crystal, symmetry, case, theory, remark, substitution energy [eV]
monoclinic In₃Ga₂Al₃As₈, Cm, "S_As (site 4 of 8), 1/24 substitution", r2SCAN, doubtful, 0.4